r2SCAN+U run on Li3Mg2MoO6 (C2/m) finished: magnetic moment = 0.0 μB/atom
DFT-r2SCAN run on La4Ge3Si (Pmm2) finished: magnetic moment = 0.0 μB/atom
r2SCAN+U run on Na3Tl2NiO6 (C2/m) finished: magnetic moment = 0.0 μB/atom
DFT-r2SCAN run on Ba8RhAu2Zn (P2/m) finished: magnetic moment = 0.0 μB/atom
r2SCAN+U run on SnVF4 (C2/c) finished: magnetic moment = 0.0 μB/atom
r2SCAN+U run on CsPbNpCl6 (Imma) finished: magnetic moment = 0.0 μB/atom
r2SCAN+U+rVV10 run on aplowite (CoSO4·4H2O) finished: magnetic moment = 0.0 μB/atom
r2SCAN+U run on BaNpVO6 (P312) finished: magnetic moment = 0.2 μB/atom
DFT-r2SCAN run on Ta4FeCo (I422) finished: magnetic moment = 0.0 μB/atom
DFT-r2SCAN run on TiTaVIr (F-43m) finished: magnetic moment = 0.2 μB/atom
DFT-r2SCAN run on Sc5Zr4Zn (P4/mmm) finished: magnetic moment = 0.0 μB/atom
r2SCAN+rVV10 run on C12H16FeN2O8 (P-1) finished: magnetic moment = 0.1 μB/atom
r2SCAN+U run on BaMgFeF7 (P21/c) finished: magnetic moment = 0.0 μB/atom
DFT-r2SCAN run on TiCo4Ga5 (P4/mmm) finished: magnetic moment = 0.0 μB/atom
r2SCAN+U run on Ba2MnTiO6 (Fm-3m) finished: magnetic moment = 0.0 μB/atom
r2SCAN+rVV10 run on Ba6PS4 (Cmcm) finished: magnetic moment = 0.1 μB/atom
DFT-r2SCAN run on CrRh4CuAl2 (P4/mmm) finished: magnetic moment = 0.0 μB/atom
DFT-r2SCAN run on Sr8InSn2 (C2/m) finished: magnetic moment = 0.1 μB/atom
r2SCAN+rVV10 run on NbSe2 (P63mc) finished: magnetic moment = 0.3 μB/atom
r2SCAN+U+rVV10 run on KBaVCl6 (P-31c) finished: magnetic moment = 0.2 μB/atom
r2SCAN+U run on BaYVO4 (Pnma) finished: magnetic moment = 0.0 μB/atom
r2SCAN+rVV10 run on Tl3AgU2S6 (C2/m) finished: magnetic moment = 0.0 μB/atom
DFT-r2SCAN run on Ce4US5 (I4/m) finished: magnetic moment = 0.0 μB/atom
DFT-r2SCAN run on LaNi2 (I41/amd) finished: magnetic moment = 0.1 μB/atom